Ag1 Al2 Cu1 Te4 (Aem2) / DFT-LDA / energy of formation -0.19 eV/atom
Hf2 N1 Sc1 (P63/mmc) / GGA-PBEsol / energy of formation -0.93 eV/atom
Hf2RhCu3Al2 (P3m1) / r2SCAN meta-GGA / energy of formation -0.52 eV/atom
Al1 Zn1 Zr2 (P4/mmm) / DFT-LDA / energy of formation -0.39 eV/atom
Cr3 N6 Nb1 Zr2 (P3m1) / GGA-PBEsol / energy of formation -1.09 eV/atom
S3 Sn1 Sr2 (C2/c) / GGA-PBEsol / energy of formation -1.60 eV/atom
Ag1 Al1 Zr1 (P-62m) / HSE06 hybrid DFT / energy of formation -0.26 eV/atom
C12H14N2O2S4 (P21/c) / TM (remark: doubtful: it includes the strain energy of another functional's geometry) / energy of formation -0.19 eV/atom
Ag2HgGeS2Se2 (Fmm2) / HSE06 hybrid DFT / energy of formation -0.30 eV/atom
B2 C2 La3 O2 (C2/m) / r2SCAN meta-GGA / energy of formation -1.55 eV/atom
Co4 Pd4 W1 (Cm) / HSE06 hybrid DFT (remark: doubtful: it includes the strain energy of another functional's geometry) / energy of formation -0.05 eV/atom
Ag6 Au2 Mn1 (P-1) / vdW-DF-cx (remark: doubtful: it includes the strain energy of another functional's geometry) / energy of formation 0.02 eV/atom
Al3 Ca2 Ga5 (Amm2) / GGA-PBEsol / energy of formation -0.31 eV/atom
Ga1 O3 Sb1 (P4mm) / r2SCAN+D3(BJ) / energy of formation -1.67 eV/atom
As3 Cd2 K1 Mg2 (R-3m) / r2SCAN-L (remark: doubtful: it includes the strain energy of another functional's geometry) / energy of formation -0.52 eV/atom
Al1 Cd1 In1 Se4 (I-4) / HSE06 hybrid DFT / energy of formation -0.84 eV/atom